Computed values

Q: What does r²SCAN give for hexagonal FeInO3?
A: The free path beyond which half of the heat is carried at 300 K by the Boltzmann equation in r2SCAN is 73.4 nm and the share of the heat-carrying phonons' scattering that is by four-phonon collisions at 300 K by the Boltzmann equation in r2SCAN is 3.6 %.

Q: What does r2SCAN+rVV10 give for GaGe2Bi (I-42d)?
A: The free path beyond which half of the heat is carried at 300 K by the Boltzmann equation in r2SCAN is 356.2 nm, the share of the heat-carrying phonons' scattering that is by four-phonon collisions at 300 K by the Boltzmann equation in r2SCAN is 10.9 % and the rise in the lattice thermal conductivity in r2SCAN with dispersion forces at 300 K with one isotope of each element is 1.52 %.

Task: estimate the r²SCAN result for Cu3AsTe4 (I-42m).
Answer: free path beyond which half of the heat is carried at 300 K by the Boltzmann equation in r2SCAN 69.3 nm and share of the heat-carrying phonons' scattering that is by four-phonon collisions in r2SCAN at 300 K 14.7 %

Q: What does r2SCAN+rVV10 give for CuGePS (R3m)?
A: The free path beyond which half of the heat is carried at 300 K by the Boltzmann equation in r2SCAN is 176.3 nm and the share of the heat-carrying phonons' scattering that is by four-phonon collisions at 300 K by the Boltzmann equation in r2SCAN is 13.0 %.

Task: estimate the r²SCAN result for Ra3Ir2O9 (R-3c).
Answer: free path beyond which half of the heat is carried at 300 K by the Boltzmann equation in r2SCAN 17.6 nm and share of the heat-carrying phonons' scattering that is by four-phonon collisions at 300 K by the Boltzmann equation in r2SCAN 14.6 %

Task: estimate the r²SCAN result for mullite-type YMn2O5.
Answer: free path beyond which half of the heat is carried at 300 K by the Boltzmann equation in r2SCAN 87.4 nm and share of the heat-carrying phonons' scattering that is by four-phonon collisions at 300 K by the Boltzmann equation in r2SCAN 2.6 %

Q: What does r²SCAN give for CdGaON (Pmc2_1)?
A: The free path beyond which half of the heat is carried at 300 K by the Boltzmann equation in r2SCAN is 121.6 nm and the share of the heat-carrying phonons' scattering that is by four-phonon collisions at 300 K by the Boltzmann equation in r2SCAN is 8.3 %.

Task: estimate the r2SCAN+rVV10 result for Si2Te (Cmcm).
Answer: free path beyond which half of the heat is carried at 300 K by the Boltzmann equation in r2SCAN 36.2 nm and share of the heat-carrying phonons' scattering that is by four-phonon collisions at 300 K by the Boltzmann equation in r2SCAN 11.0 %

Task: estimate the r²SCAN result for Rb2Mn3Te4 (Ibam).
Answer: free path beyond which half of the heat is carried at 300 K by the Boltzmann equation in r2SCAN 11.7 nm and share of the heat-carrying phonons' scattering that is by four-phonon collisions at 300 K by the Boltzmann equation in r2SCAN 19.0 %

Task: estimate the r2SCAN+rVV10 result for AgTe2 (Pa-3).
Answer: free path beyond which half of the heat is carried at 300 K by the Boltzmann equation in r2SCAN 11.5 nm and share of the heat-carrying phonons' scattering that is by four-phonon collisions at 300 K by the Boltzmann equation in r2SCAN 10.5 %

Q: What does r2SCAN+rVV10 give for Ge3Te4 (R-3m)?
A: The free path beyond which half of the heat is carried at 300 K by the Boltzmann equation in r2SCAN is 10.7 nm and the share of the heat-carrying phonons' scattering that is by four-phonon collisions at 300 K by the Boltzmann equation in r2SCAN is 9.5 %.

Q: What does r²SCAN give for Sr3Ta2O8 (I41/a)?
A: The free path beyond which half of the heat is carried at 300 K by the Boltzmann equation in r2SCAN is 25.1 nm and the share of the heat-carrying phonons' scattering that is by four-phonon collisions at 300 K by the Boltzmann equation in r2SCAN is 4.7 %.

Task: estimate the r2SCAN+rVV10 result for CaSe3O8 (C2/c).
Answer: free path beyond which half of the heat is carried at 300 K by the Boltzmann equation in r2SCAN 20.1 nm and share of the heat-carrying phonons' scattering that is by four-phonon collisions at 300 K by the Boltzmann equation in r2SCAN 5.0 %

Task: estimate the r²SCAN result for corundum-type thallic oxide.
Answer: free path beyond which half of the heat is carried at 300 K by the Boltzmann equation in r2SCAN 48.4 nm and share of the heat-carrying phonons' scattering that is by four-phonon collisions at 300 K by the Boltzmann equation in r2SCAN 6.8 %

Task: estimate the r²SCAN result for Gd6WO12 (R-3).
Answer: free path beyond which half of the heat is carried at 300 K by the Boltzmann equation in r2SCAN 46.7 nm and share of the heat-carrying phonons' scattering that is by four-phonon collisions at 300 K by the Boltzmann equation in r2SCAN 7.7 %

Q: What does r2SCAN+rVV10 give for Cu2CdSnTe2Se2 (Fmm2)?
A: The free path beyond which half of the heat is carried at 300 K by the Boltzmann equation in r2SCAN is 103.1 nm and the share of the heat-carrying phonons' scattering that is by four-phonon collisions at 300 K by the Boltzmann equation in r2SCAN is 18.6 %.

Task: estimate the r²SCAN result for Ho3CrO6 (R-3).
Answer: free path beyond which half of the heat is carried at 300 K by the Boltzmann equation in r2SCAN 165.7 nm and share of the heat-carrying phonons' scattering that is by four-phonon collisions at 300 K by the Boltzmann equation in r2SCAN 2.1 %

Task: estimate the r2SCAN+rVV10 result for Cs2MnTe2 (Ibam).
Answer: free path beyond which half of the heat is carried at 300 K by the Boltzmann equation in r2SCAN 13.0 nm and share of the heat-carrying phonons' scattering that is by four-phonon collisions at 300 K by the Boltzmann equation in r2SCAN 11.3 %

Q: What does r²SCAN give for Bi2NiO6 (P4_2/mnm)?
A: The free path beyond which half of the heat is carried at 300 K by the Boltzmann equation in r2SCAN is 52.5 nm and the share of the heat-carrying phonons' scattering that is by four-phonon collisions at 300 K by the Boltzmann equation in r2SCAN is 7.0 %.

Q: What does r²SCAN give for CaGd2O4 (Fd-3m)?
A: The free path beyond which half of the heat is carried at 300 K by the Boltzmann equation in r2SCAN is 147.0 nm and the share of the heat-carrying phonons' scattering that is by four-phonon collisions at 300 K by the Boltzmann equation in r2SCAN is 4.0 %.

Task: estimate the r²SCAN result for Y3AlO6 (Cmc21).
Answer: free path beyond which half of the heat is carried at 300 K by the Boltzmann equation in r2SCAN 41.1 nm and share of the heat-carrying phonons' scattering that is by four-phonon collisions at 300 K by the Boltzmann equation in r2SCAN 5.0 %

Q: What does r²SCAN give for Li4V2F9 (P-3c1)?
A: The free path beyond which half of the heat is carried at 300 K by the Boltzmann equation in r2SCAN is 9.7 nm and the share of the heat-carrying phonons' scattering that is by four-phonon collisions at 300 K by the Boltzmann equation in r2SCAN is 8.9 %.

Q: What does r²SCAN give for Nd6NpO12 (R-3)?
A: The free path beyond which half of the heat is carried at 300 K by the Boltzmann equation in r2SCAN is 47.9 nm and the share of the heat-carrying phonons' scattering that is by four-phonon collisions at 300 K by the Boltzmann equation in r2SCAN is 6.0 %.

Q: What does r²SCAN give for Ca5VO6 (C2/m)?
A: The free path beyond which half of the heat is carried at 300 K by the Boltzmann equation in r2SCAN is 70.8 nm and the share of the heat-carrying phonons' scattering that is by four-phonon collisions at 300 K by the Boltzmann equation in r2SCAN is 7.0 %.

Q: What does r²SCAN give for La2SnSe (I4_1/amd)?
A: The free path beyond which half of the heat is carried at 300 K by the Boltzmann equation in r2SCAN is 44.5 nm and the share of the heat-carrying phonons' scattering that is by four-phonon collisions at 300 K by the Boltzmann equation in r2SCAN is 15.1 %.

Task: estimate the r²SCAN result for Er5Rh2O12 (C2/m).
Answer: free path beyond which half of the heat is carried at 300 K by the Boltzmann equation in r2SCAN 61.8 nm and share of the heat-carrying phonons' scattering that is by four-phonon collisions at 300 K by the Boltzmann equation in r2SCAN 3.8 %

Task: estimate the r2SCAN+rVV10 result for Au2TeS (Cm).
Answer: free path beyond which half of the heat is carried at 300 K by the Boltzmann equation in r2SCAN 29.6 nm and share of the heat-carrying phonons' scattering that is by four-phonon collisions at 300 K by the Boltzmann equation in r2SCAN 17.8 %

Task: estimate the r²SCAN result for inverse trirutile Cr2WO6.
Answer: free path beyond which half of the heat is carried at 300 K by the Boltzmann equation in r2SCAN 149.8 nm and share of the heat-carrying phonons' scattering that is by four-phonon collisions at 300 K by the Boltzmann equation in r2SCAN 3.0 %

Q: What does r2SCAN+rVV10 give for ErAsSe (Pnma)?
A: The free path beyond which half of the heat is carried at 300 K by the Boltzmann equation in r2SCAN is 19.3 nm and the share of the heat-carrying phonons' scattering that is by four-phonon collisions at 300 K by the Boltzmann equation in r2SCAN is 8.5 %.

Q: What does r²SCAN give for beta-aluminium titanate (Cmcm)?
A: The free path beyond which half of the heat is carried at 300 K by the Boltzmann equation in r2SCAN is 88.9 nm, the share of the heat-carrying phonons' scattering that is by four-phonon collisions at 300 K by the Boltzmann equation in r2SCAN is 8.0 % and the lattice thermal conductivity in r2SCAN at 300 K in the best direction is 13.33 W/(m K).

Q: What does r2SCAN+rVV10 give for aluminum arsenite (R-3)?
A: The free path beyond which half of the heat is carried at 300 K by the Boltzmann equation in r2SCAN is 164.5 nm, the mean lattice thermal conductivity with one isotope of each element at 300 K by the Boltzmann equation in r2SCAN is 37.90 W/(m K) and the share of the heat-carrying phonons' scattering that is by four-phonon collisions at 300 K by the Boltzmann equation in r2SCAN is 1.9 %.

Q: What does r²SCAN give for Mn3FeS6 (R-3)?
A: The free path beyond which half of the heat is carried at 300 K by the Boltzmann equation in r2SCAN is 17.4 nm and the share of the heat-carrying phonons' scattering that is by four-phonon collisions at 300 K by the Boltzmann equation in r2SCAN is 5.0 %.